Calculated properties

Y2RuPtZn [Imm2] was studied in optB88-vdW, where its density of electronic states g(E) within roughly 0.2 eV on either side of the Fermi level equals 0.528 states/eV per atom.
Cu3O [P-31m] was studied in DFT-PBEsol, where its density of electronic states g(E) within roughly 0.4 eV on either side of the Fermi level equals 0.274 states/eV per atom and its highest phonon frequency at q = 0 for the cell used in the calculation equals 428.0 cm⁻¹.
Within DFT-PBEsol, Ru2IrNi [Pmm2] is found to have a ν_H of 0.262, a longitudinal sound velocity v_l (polycrystalline) of 6.271 km s⁻¹, a transverse wave speed c_T in a polycrystalline solid of 3.562 km s⁻¹ and an elastic-constant Debye temperature T_D of 503.3 K.
Within HISS, Sc3Pd2Zn [P4/mmm] is found to have a calculated electronic band gap of 0.00 eV.